First-principles data

crystal & case & theory & remark & result \\
\hline
pristine surface of amorphous InGaZnO₄ & C atom (in C6H15InN; bonded to 2 H and 2 C) of reacted (3-dimethylaminopropyl)dimethylindium (split into C6H15InN (on O) and CH3 (on In)), at a coverage of 0.86/nm² & r2SCAN on r2SCAN+rVV10 geometries & one small patch, and a learned potential made the glass; other products may be lower & ground-state partial charge on C from Bader analysis 0.09 e; Bader charge on C in the core-hole state, including the charge of the hole -1.05 e; change in adsorbate Bader electron population from the ground state to the core-hole state (overestimates electron transfer) 0.11 \\
the third transition state in the aqueous cleavage of the Ge-O bond of GeF3-OGe(OH)3 (a cluster model of GeO2) by H3PO4 & 3 further explicit waters, etchant at 1 mol/L, associative path; at this point: 2 H transfers & B3LYP-D4/C-PCM & - & Ge–O distance to the leaving group 1.928 Å; imaginary-mode frequency νi (magnitude) 441 cm^-1 \\